Computed values

Task: estimate the harmonic transition-state theory on optB88-vdW//rev-vdW-DF2 result for dissociation of adsorbed Nb(CH3) into Nb(CH2)* and H* on Si-terminated NbSi2(10-12) (remark: the same calculation in rev-vdW-DF2 missed its lab check on barriers; the barrier may be too low, as DFT didn't follow the whole path).
Answer: log10 of the forward rate coefficient in s⁻¹ at 200 °C -0.2, log10 of the forward rate coefficient in s⁻¹ at 300 °C 1.8, log10 of the forward rate coefficient in s⁻¹ at 400 °C 3.3 and log10 of the reverse rate constant in s⁻¹ at 300 °C, per site at unit coverages 3.2

Task: estimate the harmonic transition-state theory on optB88-vdW//rev-vdW-DF2 result for the reaction CH3CHCH* → CH3CCH* + H* on Mo/Si-terminated tetragonal MoSi2(110) (remark: the same calculation in rev-vdW-DF2 missed its lab check on barriers).
Answer: log10 of the forward rate coefficient in s⁻¹ at 200 °C 10.3, log10 of the forward rate coefficient in s⁻¹ at 300 °C 10.7, log10 of the forward rate coefficient in s⁻¹ at 400 °C 11.0 and log10 of the reverse rate constant in s⁻¹ at 300 °C, per site at unit coverages 6.1

Q: What does harmonic transition-state theory on r2SCAN+rVV10//rev-vdW-DF2 give for the reaction HCOOH* + O* → HCOO* + OH* on the Ru(0001) surface (remark: the same calculation in rev-vdW-DF2 missed its lab check on barriers)?
A: The log10(kf/s⁻¹) at 200 °C, per site at unit coverages is 8.5, the log10(kf/s⁻¹) at 300 °C, per site at unit coverages is 9.3, the log10(kf/s⁻¹) at 400 °C, per site at unit coverages is 9.9 and the log10 of the reverse rate constant in s⁻¹ at 300 °C, per site at unit coverages is 5.8.

Q: What does harmonic transition-state theory on RPBE//rev-vdW-DF2 give for the reaction Ni(CH2CHCH2)* + H* → Ni* + CH3CHCH2* on Al/Ni-terminated NiAl(110) (remark: the saddle is only one stage's, and another may be higher; DFT didn't follow the whole path)?
A: The log10(kf/s⁻¹) at 200 °C, per site at unit coverages is -2.5, the log10(kf/s⁻¹) at 300 °C, per site at unit coverages is 0.0, the log10(kf/s⁻¹) at 400 °C, per site at unit coverages is 1.8 and the log10 of the reverse rate constant in s⁻¹ at 300 °C, per site at unit coverages is 7.5.

Q: What does harmonic transition-state theory on r2SCAN+rVV10//rev-vdW-DF2 give for the reaction Rh(hfac)(CO)2* + O* → Rh(CF3C(O)CC(CF3)O)(CO)2* + OH* on Rh(211) (hfac: hexafluoroacetylacetonate) (remark: the same calculation in rev-vdW-DF2 missed its lab check on barriers; the slab's lower magnetic state isn't used)?
A: The log10(kf/s⁻¹) at 200 °C, per site at unit coverages is -7.7, the log10(kf/s⁻¹) at 300 °C, per site at unit coverages is -4.4, the log10(kf/s⁻¹) at 400 °C, per site at unit coverages is -2.0 and the log10 of the reverse rate constant in s⁻¹ at 300 °C, per site at unit coverages is -6.4.

Task: estimate the harmonic transition-state theory on optB88-vdW//rev-vdW-DF2 result for MoO(NH2)Cl3* dissociation to MoO(NH2)Cl2* and Cl* on the Mo/N termination of β-Mo2N(001) (remark: the same calculation in rev-vdW-DF2 missed its lab check on barriers).
Answer: log10 of the forward rate coefficient in s⁻¹ at 200 °C 11.4, log10 of the forward rate coefficient in s⁻¹ at 300 °C 11.7, log10 of the forward rate coefficient in s⁻¹ at 400 °C 11.8 and log10 of the reverse rate constant in s⁻¹ at 300 °C, per site at unit coverages 4.0

Task: estimate the harmonic transition-state theory on RPBE//rev-vdW-DF2 result for the reaction CH2CHCH* → CHCHCH* + H* on Si-terminated C54-TiSi2(111) (remark: the surface itself rearranges).
Answer: log10 of the forward rate coefficient in s⁻¹ at 200 °C 4.7, log10 of the forward rate coefficient in s⁻¹ at 300 °C 6.2, log10 of the forward rate coefficient in s⁻¹ at 400 °C 7.2 and log10 of the reverse rate constant in s⁻¹ at 300 °C, per site at unit coverages 6.0

Q: What does harmonic transition-state theory on RPBE//rev-vdW-DF2 give for the reaction MoOCl4* + Zn* → MoOCl3* + ZnCl* on Mo(110) precovered with 14.3 Zn per nm² (1.12 nm² cell) (remark: the barrier may be too low, as DFT didn't follow the whole path; DFT didn't follow the whole path; may be too fast, as any rise to the separated fragments isn't counted)?
A: The log10(kf/s⁻¹) at 200 °C, per site at unit coverages is 10.9, the log10(kf/s⁻¹) at 300 °C, per site at unit coverages is 11.2 and the log10(kf/s⁻¹) at 400 °C, per site at unit coverages is 11.5.

Task: estimate the harmonic transition-state theory on optB88-vdW//rev-vdW-DF2 result for the surface reaction HN(CH3)2_ads → N(CH3)2_ads + H_ads on RhAl(110), Al/Rh termination (remark: the same calculation in rev-vdW-DF2 missed its lab check on barriers).
Answer: log10 of the forward rate coefficient in s⁻¹ at 200 °C 4.6, log10 of the forward rate coefficient in s⁻¹ at 300 °C 6.1, log10 of the forward rate coefficient in s⁻¹ at 400 °C 7.1, log10 of the reverse rate constant in s⁻¹ at 300 °C, per site at unit coverages 6.3 and log₁₀ of the surface reaction probability per collision from the gas phase at 300 °C -1.2

Task: estimate the harmonic transition-state theory on RPBE//rev-vdW-DF2 result for the reaction Cu(hfac)2* → Cu(CF3C(O)CC(CF3)O)(hfac)* + H* on Al-terminated θ-CuAl2(001) precovered with 15.9 Al per nm² (1.83 nm² cell, hfac: hexafluoroacetylacetonate) (remark: it may split as it lands; only an estimate, as no saddle converged; may be too fast, as any rise to the separated fragments isn't counted).
Answer: log10 of the forward rate coefficient in s⁻¹ at 200 °C -10.3, log10 of the forward rate coefficient in s⁻¹ at 300 °C -6.2 and log10 of the forward rate coefficient in s⁻¹ at 400 °C -3.2

Q: What does harmonic transition-state theory on optB88-vdW//rev-vdW-DF2 give for Ir(cyclo[C(CHCH3)CHCHCHCH])(chd)* dissociation on Ir(211) (forming Ir(chd)* + cyclo[C(CHCH3)CHCHCHCH]*) (chd: 1,3-cyclohexadiene) (remark: the same calculation in rev-vdW-DF2 missed its lab check on barriers; an earlier saddle may be higher; no saddle, and the path may rise further)?
A: The log10 of the forward rate coefficient in s⁻¹ at 200 °C is 10.2, the log10 of the forward rate coefficient in s⁻¹ at 300 °C is 10.6, the log10 of the forward rate coefficient in s⁻¹ at 400 °C is 10.9 and the log10 of the reverse rate constant in s⁻¹ at 300 °C, per site at unit coverages is 5.3.

Task: estimate the harmonic transition-state theory on r2SCAN+rVV10//rev-vdW-DF2 result for dissociation of adsorbed CH3CCH into CH3CC* and H* on Si-terminated Mo3Si(110) (remark: the same calculation in rev-vdW-DF2 missed its lab check on barriers).
Answer: log10 of the forward rate coefficient in s⁻¹ at 200 °C 2.6, log10 of the forward rate coefficient in s⁻¹ at 300 °C 4.4, log10 of the forward rate coefficient in s⁻¹ at 400 °C 5.7, log10 of the reverse rate constant in s⁻¹ at 300 °C, per site at unit coverages 9.2 and log₁₀ of the surface reaction probability per collision from the gas phase at 300 °C 0.0

Task: estimate the harmonic transition-state theory on rev-vdW-DF2 result for the reaction iPr-dad* → 2 CH3CH(CH3)NCH* on Al/Co-terminated CoAl(110) (iPr-dad: 1,4-diisopropyl-1,4-diazabutadiene) (remark: this method missed its lab check on barriers).
Answer: log10 of the forward rate coefficient in s⁻¹ at 200 °C 9.9, log10 of the forward rate coefficient in s⁻¹ at 300 °C 10.5, log10 of the forward rate coefficient in s⁻¹ at 400 °C 10.9, log10 of the reverse rate constant in s⁻¹ at 300 °C, per site at unit coverages 4.4 and log₁₀ of the surface reaction probability per collision from the gas phase at 300 °C 0.0

Q: What does harmonic transition-state theory on optB88-vdW//rev-vdW-DF2 give for the reaction CH3C(O)CC(CH3)O* → CH3C(C)O* + CH3CO* on Ru/Si-terminated CsCl-type RuSi(110) (remark: the same calculation in rev-vdW-DF2 missed its lab check on barriers)?
A: The log10 of the forward rate coefficient in s⁻¹ at 200 °C is 0.3, the log10 of the forward rate coefficient in s⁻¹ at 300 °C is 2.4, the log10 of the forward rate coefficient in s⁻¹ at 400 °C is 3.8 and the log10 of the reverse rate constant in s⁻¹ at 300 °C, per site at unit coverages is 6.8.

Q: What does harmonic transition-state theory on optB88-vdW//rev-vdW-DF2 give for the reaction Sc(Me-amd)* → Sc* + Me-amd* on Al/Sc-terminated Al3Sc(111) (Me-amd: N,N'-dimethylacetamidinate) (remark: the same calculation in rev-vdW-DF2 missed its lab check on barriers)?
A: The log10 of the forward rate coefficient in s⁻¹ at 200 °C is -6.7, the log10 of the forward rate coefficient in s⁻¹ at 300 °C is -3.5, the log10 of the forward rate coefficient in s⁻¹ at 400 °C is -1.3 and the log10 of the reverse rate constant in s⁻¹ at 300 °C, per site at unit coverages is 6.9.

Q: What does harmonic transition-state theory on RPBE//rev-vdW-DF2 give for the reaction CCCHCHCHO* → CHCHCHCC* + O* on Cu(111)?
A: The log10 of the forward rate coefficient in s⁻¹ at 200 °C is -7.8, the log10 of the forward rate coefficient in s⁻¹ at 300 °C is -4.3, the log10 of the forward rate coefficient in s⁻¹ at 400 °C is -1.9 and the log10 of the reverse rate constant in s⁻¹ at 300 °C, per site at unit coverages is 4.8.

Task: estimate the harmonic transition-state theory on RPBE//rev-vdW-DF2 result for the reaction Ti(NH2)I4* → Ti(HI)(NH)I3* on N/Ti-terminated TiN(100) (remark: further bonds break past the saddle).
Answer: log10 of the forward rate coefficient in s⁻¹ at 200 °C 2.3, log10 of the forward rate coefficient in s⁻¹ at 300 °C 4.1, log10 of the forward rate coefficient in s⁻¹ at 400 °C 5.5 and decadic logarithm of the backward rate coefficient in s⁻¹ at 300 °C 10.0

Q: What does harmonic transition-state theory on rev-vdW-DF2 give for the reaction AlH* → Al* + H* on Al-terminated RuAl(100) (remark: this method missed its lab check on barriers)?
A: The log10 of the forward rate coefficient in s⁻¹ at 200 °C is 5.4, the log10 of the forward rate coefficient in s⁻¹ at 300 °C is 6.7, the log10 of the forward rate coefficient in s⁻¹ at 400 °C is 7.6 and the log10 of the reverse rate constant in s⁻¹ at 300 °C, per site at unit coverages is 9.7.

Task: estimate the harmonic transition-state theory on rev-vdW-DF2 result for the reaction W((CH3)3CN)* + O* → W(CH3C(CH2)(CH3)N)* + OH* on W(110) (remark: this method missed its lab check on barriers; a bond is so stretched that an adsorbate may be little more than its pieces; a ligand is bound by another atom than usual; the barrier may be far too high, as the path may not begin at the reactant's lowest pose).
Answer: log10(kf/s⁻¹) at 200 °C, per site at unit coverages -8.3, log10(kf/s⁻¹) at 300 °C, per site at unit coverages -4.6 and log10(kf/s⁻¹) at 400 °C, per site at unit coverages -2.0

Task: estimate the harmonic transition-state theory on rev-vdW-DF2 result for Ti(CH3CH(CH3)O)4 → Ti(CH3CH(CH3)O)3 + CH3CH(CH3)O (all species adsorbed, Al3Ti(110), Al termination) (remark: this method missed its lab check on barriers).
Answer: log10 of the forward rate coefficient in s⁻¹ at 200 °C 5.6, log10 of the forward rate coefficient in s⁻¹ at 300 °C 7.0, log10 of the forward rate coefficient in s⁻¹ at 400 °C 8.0, log10 of the reverse rate constant in s⁻¹ at 300 °C, per site at unit coverages 5.6 and log₁₀ of the surface reaction probability per collision from the gas phase at 300 °C 0.0

Task: estimate the harmonic transition-state theory on r2SCAN+rVV10//rev-vdW-DF2 result for Al(CH3)F* dissociation to AlF* + CH3* on Al3Ta(110)-Al (remark: the same calculation in rev-vdW-DF2 missed its lab check on barriers; the saddle has no imaginary mode on a rigid slab).
Answer: log10 of the forward rate coefficient in s⁻¹ at 200 °C 2.5, log10 of the forward rate coefficient in s⁻¹ at 300 °C 4.4, log10 of the forward rate coefficient in s⁻¹ at 400 °C 5.7 and log10 of the reverse rate constant in s⁻¹ at 300 °C, per site at unit coverages 12.3

Task: estimate the harmonic transition-state theory on r2SCAN+rVV10//rev-vdW-DF2 result for the reaction SiI2(a) → SiI(a) + I(a) on δ-Ni2Si(100), Ni termination, b < a < c axis convention (remark: the same calculation in rev-vdW-DF2 missed its lab check on barriers; a bond is so stretched that an adsorbate may be little more than its pieces; the saddle has no imaginary mode on a rigid slab).
Answer: log10 of the forward rate coefficient in s⁻¹ at 200 °C 12.3, log10 of the forward rate coefficient in s⁻¹ at 300 °C 12.2, log10 of the forward rate coefficient in s⁻¹ at 400 °C 12.2 and log10 of the reverse rate constant in s⁻¹ at 300 °C, per site at unit coverages 7.6

Task: estimate the harmonic transition-state theory on rev-vdW-DF2 result for the elementary step SiIN(CH3)2* + * → SiN(CH3)2* + I* on tetragonal WSi2(112) with Si termination (remark: this method missed its lab check on barriers).
Answer: log10 of the forward rate coefficient in s⁻¹ at 200 °C 11.4, log10 of the forward rate coefficient in s⁻¹ at 300 °C 11.6, log10 of the forward rate coefficient in s⁻¹ at 400 °C 11.7 and log10 of the reverse rate constant in s⁻¹ at 300 °C, per site at unit coverages 9.5

Q: What does harmonic transition-state theory on optB88-vdW//rev-vdW-DF2 give for the elementary step Ta(NH2)Cl4(ad) → TaCl4(ad) + NH2(ad) on ε-TaN(10-11) terminated by N atoms (remark: the same calculation in rev-vdW-DF2 missed its lab check on barriers; a bond is so stretched that an adsorbate may be little more than its pieces)?
A: The log10 of the forward rate coefficient in s⁻¹ at 200 °C is 10.9, the log10 of the forward rate coefficient in s⁻¹ at 300 °C is 11.3 and the log10 of the forward rate coefficient in s⁻¹ at 400 °C is 11.6.